Calculated properties

## non-crystalline In–Ga–Zn oxide with [In]:[Ga]:[Zn] = 10:1:1, H atom (neighbours In at 1.80 Å (which has 4 O), In at 2.12 Å (5 O); nearest O at 2.27 and 2.66 Å) at an O vacancy holding one H (charge -1; as H on metal; the missing O was bonded to 4 In; nearest metals In at 1.7 Å, In at 1.9 Å, In at 2.2 Å, In at 3.1 Å and In at 3.7 Å)
LAK on r²SCAN geometries results
remark: such values missed their lab check, which had only other elements; a learned potential made the glass; it may ionize in a larger cell; metals trap two of the electrons, and in HSE06 such forms are almost never as stable as charge +1
C_Q(²H): 0.067 MHz
quadrupolar asymmetry: 0.10

## t-phase Hf0.5Zr0.5O2 (P42/nmc) with 12.5% Ga (cation-site basis) and 3.12% compensating O vacancies (O-site basis), lattice-matched to the polar phase's (001) plane under -2% biaxial strain, own minimum-energy orientation, cation disorder from a single Hf14Zr14Ga4O62 SQS
r²SCAN+rVV10 results
remark: this method missed its lab check; the tetragonal cell is distorted, and is tetragonal only on average
ε_r^S (static, mean): 25.9
static ε^S_33 in the film frame, with the fourfold axis in the film plane: 28.4
smallest principal static relative permittivity, strain-clamped: 23.3
middle eigenvalue of the static dielectric tensor at fixed strain: 25.6
largest eigenvalue of the static dielectric tensor at fixed strain: 28.9

## SiH3SiH2* → SiH3* + SiH2* on Si-terminated Mo3Si(110)
RPBE//rev-vdW-DF2 results
remark: an adsorbate has partly split
intrinsic activation energy of the surface step, from the adsorbed reactant: 0.42 eV

## interstitial H near the interface of amorphous HfO2 on amorphous InGaZnO4, 1.9 Å into the amorphous InGaZnO4 from interface 1, bonded to 1 O at charge +1, bonded to 1 O at charge -1, Fermi level at the VBM of amorphous InGaZnO4, against H2 molecules
DFT (r2SCAN) results
remark: one site in one model; its depth differs with its charge; not checked against measurements
E^f (q = +1): -2.31 eV

## gas-phase dissociation InCl2(dmp)⁻ → InCl2 + dmp⁻, dmp: 3-dimethylaminopropyl
ωB97M-V//ωB97X-D3(BJ) results
remark: not checked against measurements
energy of dissociation at 0 K: 4.21 eV

## F⁻-induced Al–O bond scission in the Al2O3 model cluster AlF2(H2O)-OAl(OH)2(H2O) in water, 3 additional explicit waters, etchant concentration 1 mol/L, via initial coordination of the entering group to the metal
ωB97M-V/C-PCM//B3LYP-D4 results
remark: this method missed its lab check; the change with temperature is unreliable; the metal has fewer neighbors than in many solids, so may react far more easily than its film; the metal may hold too few waters; ωB97M-V's barriers on metals are below measured ones; forms with a further bridge, which can be much lower, were left out
lg(k/s⁻¹) per bond from Eyring theory at 80 °C and c(etchant) = 1 mol/L: 7.0

## non-crystalline In–Ga–Zn oxide with [In]:[Ga]:[Zn] = 4:1:1, O atom (bonded to 2 In and 2 Zn; 2.98 Å from the defect) at interstitial H (charge -1; as a hydroxyl; nearest metals Zn at 2.3 Å, In at 2.5 Å, In at 2.6 Å, In at 2.6 Å and In at 2.8 Å)
LAK on r²SCAN geometries results
remark: such values missed their lab check; a learned potential made the glass; it may ionize in a larger cell; metals trap two of the electrons, and in HSE06 such forms are almost never as stable as charge +1
¹⁷O quadrupolar coupling constant C_Q: 1.86 MHz

## the gas-phase dissociation Cu(NH2)(acac) → Cu(acac) + NH2, acac: acetylacetonato
ωB97M-V//ωB97X-D3(BJ) results
remark: not checked against measurements; the double hybrid and the other functionals disagree
bond dissociation energy at 0 K: 2.35 eV

## gaseous GaMe(NHMe), name: methyl(methylamido)gallium
binary-encounter-Bethe (BEB) theory on Hartree-Fock orbitals with an ωB97M-V threshold results
remark: not checked against measurements
total electron-impact ionization cross section at 50 eV: 10.8 Å²
total electron-impact ionization cross section at 70 eV: 11.4 Å²
total electron-impact ionization cross section at 100 eV: 11.1 Å²
total electron-impact ionization cross section at 200 eV: 8.89 Å²
total electron-impact ionization cross section at 500 eV: 5.40 Å²
total electron-impact ionization cross section at 1000 eV: 3.36 Å²

## amorphous In-Ga oxide (In:Ga = 2:1), O atom (bonded to 2 In and 1 Ga; to 3 In and 1 Ga without the defect; 1.81 Å from the defect) at interstitial H (charge +1; as a hydroxyl; nearest metals Ga at 2.4 Å, In at 2.4 Å, Ga at 2.6 Å, Ga at 2.6 Å and In at 2.8 Å)
HSE06 on r²SCAN geometries results
remark: such values missed their lab check; a learned potential made the glass; includes a lasting rearrangement of the glass
¹⁷O quadrupolar coupling constant C_Q: -3.30 MHz

## gas-phase dissociative electron attachment e⁻ + BEt2Cl → BEt2 + Cl⁻
ωB97M-V//ωB97X-D3(BJ) results
remark: not checked against measurements
thermochemical reaction threshold ΔE(0 K): 1.86 eV

## WO2F2(a) → WO2F(a) + F(a) on the Si-terminated (112) face of the tetragonal polymorph of WSi2
RPBE//rev-vdW-DF2 results
remark: this method puts whole depositions too far uphill
ΔE_r (each adsorbed species calculated separately): -0.92 eV

## Cl-atom loss on electron ionization of gaseous GeHFCl2 (products: GeHFCl⁺ + Cl + 2 e⁻)
r²SCAN-D4//ωB97X-D3(BJ) results
remark: not checked against measurements
thermochemical reaction threshold ΔE(0 K): 12.60 eV

## RhAl (Pm-3m), interstitial carbon (C_i) diffusion
RPBE on rescaled r²SCAN geometries results
remark: not checked against measurements
classical energy barrier to three-dimensional migration (no ZPE): 0.39 eV
energy barrier to diffusion in 3D with zero-point vibrational energy from r2SCAN: 0.35 eV

## bare rutile SnO2(110), ordered monolayer of the thiol C4H10S (R-SH → RS* + H*, R = butyl, H* on a surface anion), surface density 3.11 molecules per nm², 2 in each cell
optB88-vdW on rev-vdW-DF2 geometries results
remark: this kind of calculation missed its lab check; sensitive to the slab's thickness; such changes were mostly too negative
ΔΦ (vacuum level shift, no band bending): -1.37 eV

## clean, flat fcc Cu(311) surface, (1×1) slab
r²SCAN + Boltzmann transport results
remark: this method missed its lab check
complement of the specularity parameter, 1 - p (0 for specular scattering): 0.472
direction-averaged (ρ − ρ_bulk)·d per surface of a thick film: 5.73 μΩ cm nm
(ρ_film − ρ_0)·t/2 for a thick film with two identical surfaces, j ∥ [01-1]: 4.77 μΩ cm nm
(ρ_film − ρ_0)·t/2 for a thick film with two identical surfaces, j ∥ [2-3-3]: 6.69 μΩ cm nm
diffuse scattering fraction 1 - p before relaxation (0 for specular scattering): 0.495
Δρ·d per surface, thick-film limit, p = 0: 12.14 μΩ cm nm